{"compound": "Ag1 Cu4 Ni1", "space_group": "P-3m1, No. 164", "system": "(11-20) facet, 7.8 Å slab", "method": "r2SCAN", "remark": "doubtful: two programs disagree under PBEsol", "largest local magnetic moment (spin contribution) [Bohr magnetons]": 0.617}
{"compound": "Cd4 Hg1 S2 Se3", "space_group": "Cm, No. 8", "method": "PET-OMAD-S (machine-learned potential)", "Hill shear modulus [GPa]": 14.51, "isotropic Young's modulus in the Voigt–Reuss–Hill (VRH) scheme [GPa]": 39.94, "ν (Hill average)": 0.377, "aggregate compressional wave velocity V_P [km/s]": 3.529, "polycrystalline shear wave velocity [km/s]": 1.570, "elastic-constant Debye temperature T_D [K]": 176.2}